rev-vdW-DF2//r2SCAN+rVV10 gives the reaction Cl* + H* → HCl(g) (recombinative desorption) at the two atoms of one dimer (Si-Cl and Si-H) on otherwise H-covered Si(001)-2×1, calculated in a cell of four dimers (slab model with a 1.18 nm² lateral cell) (remark: r2SCAN+rVV10 missed its lab check on barriers; no saddle was found) an Ea of 2.82 eV.

LAK on r2SCAN geometries gives an O atom (neighbours Zn at 1.87 Å (which has 4 O), In at 2.05 Å (4 O), In at 2.10 Å (3 O); 2.97 Å from the defect) at an O vacancy holding one H (charge 0; as H on metal; the missing O was bonded to 1 In, 1 Ga and 2 Zn; nearest metals Ga at 1.9 Å, Zn at 2.0 Å, In at 2.2 Å, Zn at 2.7 Å and Ga at 3.5 Å) in reduced-density amorphous InGaZnO4 (ρ = 5.53 g cm⁻³) (remark: not checked against measurements; a learned potential made the glass; it may ionize in a larger cell; this form is never the stable one in HSE06) a one-third of the trace of the ¹⁷O hyperfine tensor of -59.1 MHz, a ¹⁷O HFC tensor principal value of least magnitude of -49.5 MHz, an intermediate-magnitude principal component of the oxygen-17 hyperfine interaction of -50.2 MHz and a ¹⁷O hyperfine coupling Azz (largest-magnitude principal value) of -77.4 MHz.

RPBE//r2SCAN+rVV10 gives the reaction O-MoOCl3* + H2O + H2O → O-MoOCl2(OH)* + HCl + H2O (co-reactant's ligand exchange; following O-H* + MoOCl4 → O-MoOCl3* + HCl; the grafted Mo is bonded to one O of the surface) on SiO2(101) surface (α-cristobalite) bearing 4.9 OH/nm² as single silanols (slab model with a 1.63 nm² lateral cell) (remark: not checked against measurements) a co-adsorption energy of the two molecules in the initial state, with negative values meaning binding of -0.67 eV, an energy of the separated products relative to the separated reactants of 0.07 eV and a reaction energy at the most stable site found, from separated reactants to separated products of -0.01 eV.

ωB97M-V/C-PCM//B3LYP-D4 gives the reaction in which H2O2 oxidizes the Si-Si bond of the silicon model cluster SiH2F-SiH3 in water (microsolvated by 3 additional H2O, c(etchant) = 1 mol/L, oxidation in multiple steps) (remark: this method missed its lab check; the change with temperature is unreliable) a per-bond log10 TST rate (rate in s⁻¹) for 1 M etchant at T = 80 °C of -3.2.

r2SCAN+rVV10 predicts that the reaction [C2H5O]* + Mo(NtBu)2(NMe2)2 → NMe2* + [C2H5O]Mo(NtBu)2(NMe2) (Mo(NtBu)2(NMe2)2 = bis(tert-butylimido)bis(dimethylamido)molybdenum) at a full inhibitor layer of ethanol (bound by EtOH → C2H5O* + ½ H2; 5.9 per nm²) on Mo (110), bare (1.54 nm² of surface per supercell) (remark: not checked against measurements; from a constrained structure, not a true saddle) has a transition-state energy relative to the separated reactants of 0.94 eV and a barrier height measured from the adsorbed state of 1.71 eV.

r2SCAN gives diffusion of the Sc vacancy along the coincidence interface of Al3Sc(111) with Ti-terminated TiN(111) (1:4 heterointerface supercell, azimuthal angle 0°, misfit strain of -3.4% and -3.4% accommodated in TiN) (remark: this method missed its lab check; an idealized interface) an energy of the defect at the boundary minus that of the same defect in bulk Al3Sc of 0.11 eV.

rev-vdW-DF2 predicts that Sn_ad on free-standing ML SnO (remark: not checked against measurements) has a binding energy of the free neutral atom to the sheet (positive if bound) of 1.40 eV.

r2SCAN+rVV10 gives the removal of one surface atom as AgBr(g) on clean Ag(100) surface after uptake of 0.8 Br atoms/nm² (periodic surface cell, 1.33 nm² in area) (remark: not checked against measurements; an upper bound) an energy of removal at the most favourable site found, using surface ligands where any are needed of 3.90 eV.

RPBE on r2SCAN geometries predicts that one impact of a neutral 25 eV Ar atom on chlorinated monoclinic HfO2(-111), with 2.3 terminal Cl and 6.9 bridging Cl per nm² (incident along the normal, aimed at a point 0.1 Å from the highest Hf atom, on a line that passes 0.10 Å from Hf at the top and 1.27 Å from O 1.5 Å below the top, slab at 0 K, at the moment of the greatest force on the projectile) (remark: not checked against measurements; one trajectory, not a mean) has a P.E. w.r.t. the resting slab and a non-interacting projectile of 19.26 eV.

r2SCAN ΔSCF on r2SCAN+rVV10 geometries predicts that a C atom (bonded to 3 H and Al, and to Si of the surface) of intact adsorbed AlMe2Cl on bare β-Si3N4(0001) (coverage 0.67 per nm²) (remark: its lab check passed, but had no case like this; the surface is metastable, as it has a lower form; at best metastable, as a reacted form is lower) has a C 1s binding energy (referenced to the vacuum level of the adsorbate-free surface, calibrated to one measured line) of 291.16 eV.

r2SCAN predicts that the O-doped (20-21)[1-210] symmetric tilt grain boundary in hcp Ru (interstitial, 1.39 solute atoms/nm²) has a d_min(O-Ru) of 2.07 Å, a Bader charge qB of the O impurity of -1.04 e and a GB expansion along the plane normal, referenced to the clean GB of 0.08 Å.

scalar-relativistic CCSD(T) gives an isolated pair of neutral Li and Sr atoms (lowest electronic state found, relative to the separate atoms) (remark: not checked against measurements; less sure, as one determinant describes the pair poorly) an interaction energy at a separation of 1.3 Å of 13.20 eV, an interaction energy at a separation of 1.4 Å of 9.699 eV, an interaction energy at a separation of 1.5 Å of 7.317 eV and an interaction energy at a separation of 1.6 Å of 5.675 eV.

r2SCAN predicts that interstitial Mg in zinc-blende SiGe in F-43m (an ordered alloy, in the lowest form on its migration path) (remark: not checked against measurements) has a diagonal component of the isotropic elastic dipole tensor, P11 = P22 = P33 (charge state +2, EF at VBM, positive for lattice expansion) of 8.8 eV.

CCSD(T)//PBE0-D3(BJ) gives the gas-phase reaction SiMe(OMe)3 + NH3 → Si(NH2)(OMe)3 + CH4 a ΔH(298 K) of reaction of -66.6 kJ/mol.

PBEsol gives strontium-doped o-HfO2 (Pbcn), dopant content 3.12% of cation sites, compensating oxygen-vacancy content 1.56% of oxygen sites (on a (001) polar-phase template at -2% epitaxial strain, in its own energetically favored orientation, one Hf31SrO63 quasirandom configuration) (remark: not checked against measurements) a pseudocubic short-axis length of 4.922 Å, a middle pseudocubic lattice parameter of 5.135 Å and a longest pseudocubic lattice constant of 5.693 Å.

optB88-vdW//rev-vdW-DF2 gives the reaction of adsorbed MoO(NH)Cl to form adsorbed MoO(HCl)N at the molybdenum/nitrogen-terminated (001) face of beta-phase Mo2N (remark: this method puts whole depositions too far uphill) a reaction energy at infinite separation of the adsorbed species of 2.00 eV.